DFT results

Task: estimate the LAK on r2SCAN geometries result for P6_3mc ZnO with a substitutional Ti_Zn concentration of 8.8×10²⁰ cm⁻³ (2.08% of Zn sites) (periodic charge-neutral doping, pristine r2SCAN lattice constants, SOC not included) (remark: the same calculation in HSE06 missed its lab check).
Answer: calculated doping-induced change in the separation of the host-like conduction and valence band edges 0.004 eV

Q: What does optB88-vdW//rev-vdW-DF2 give for dissociation of adsorbed CH3NCH2 into CH3NCH* and H* on Si-terminated NbSi2(10-12) (remark: not checked against measurements)?
A: The reaction energy relative to isolated adsorbed species, without coadsorbate interactions is -0.06 eV.

Q: What does PBEsol give for cubic copper (Fm-3m, No. 225) (pure shear stress on the (111) plane in the [-1-12] direction) (remark: past the first instability in r2SCAN)?
A: The τ_true at shear strain γ = 14% is 7.30 GPa, the τ_true at shear strain γ = 17.5% is 8.85 GPa, the τ_true at shear strain γ = 21% is 9.94 GPa, the τ_true at shear strain γ = 24.5% is 10.5 GPa, the τ_true at shear strain γ = 28% is 10.6 GPa and the τ_true at shear strain γ = 31.5% is 10.3 GPa.

Q: What does rev-vdW-DF2 give for a pseudomorphic Ti film on Nb(110) (remark: the same calculation in r2SCAN+rVV10 missed its lab check on wetting)?
A: The differential formation energy per atom of monolayer 1, unstrained bulk metal reference (wetting if negative) is -0.08 eV, the ΔE per atom for adding monolayer 2 from unstrained bulk metal is -0.02 eV, the ΔE per atom for adding monolayer 3 from unstrained bulk metal is 0.07 eV, the first-monolayer wetting energy per unit area relative to the bulk metal (negative = wetting) is -0.18 J/m^2, the binding energy per atom of the first monolayer relative to free atoms (positive = bound) is 5.47 eV and the energy per atom to bury the first monolayer beneath the top substrate layer is 0.15 eV.

Task: estimate the r²SCAN result for hcp Ru (10-13)[1-210] symmetric tilt grain boundary containing Co (Γ = 1/0.67 atoms/nm²) (remark: only its sign was checked against measurements; the host has moments that may be an artifact).
Answer: Rice-Wang embrittlement energy per solute atom, signed negative for embrittlers and positive for cohesion enhancers, solute not redistributed after cleavage -0.37 eV and change in work of separation per unit area (solute left in its as-cleaved position) -0.09 J/m^2

Task: estimate the transition-state theory on rev-vdW-DF2//r2SCAN+rVV10 result for the reaction Hf(NMe2)4 → C8H23HfN4* + H* (by C-H scission, on the surface's metal atoms; Hf(NMe2)4 = tetrakis(dimethylamido)hafnium) at a full inhibitor layer of aniline (bound by aniline → C6H6N* + ½ H2; 4.5 per nm²) on bare TiN(100) slab (10 Pa gas pressure, 1.78 nm² cell) (remark: not checked against measurements; from a constrained structure, not a true saddle; its electronic state is in doubt; with estimated vibrations).
Answer: Arrhenius activation energy E_a with the adsorbed state as initial state, T = 250 °C 3.44 eV and common logarithm of the forward reaction rate coefficient (per second, from the adsorbed state) at 250 °C -25.3

Task: estimate the r2SCAN+rVV10 with PBEsol's Born charges and ε∞ result for anatase-phase TiO2 in which 1 Be and 2 Sb replace Ti atoms in a cell of 8 formula units (lowest-energy configuration in the search, zero-stress geometry, symmetry P1, a ≤ b along the parent anatase axes, single-domain crystal at constant strain, 0 K) (remark: this method missed its lab check).
Answer: secant permittivity along b between ±1 MV/cm 38.8, polarisation response to a 1 MV/cm field along b, in the less polarisable sense 3.15 μC/cm2, stored energy density at 1 MV/cm along the b axis for the stiffer field polarity 1.52 J/cm³, induced polarization ΔP at E = 1 MV/cm in the more polarizable sense of b 3.54 μC/cm2 and b-axis energy storage density (ESD) at 1 MV/cm in the softer sense 1.76 J/cm³

Q: What does RPBE on rescaled r2SCAN geometries give for one oxygen atom introduced into the amorphous Ru70Ta30 structure (in one cell, at the highest saddle of the easiest endless path, with nearby atoms Ru 1.99, Ru 2.03, Ru 2.04, Ta 2.16, Ta 2.65 Å away, without zero-point energy) (remark: not checked against measurements; a most stable site has a host atom moved to another place, and a lower one may have been missed; for H in metallic glasses such barriers are mostly above the measured ones; a learned potential made the glass)?
A: The diffusion energy barrier is 2.05 eV.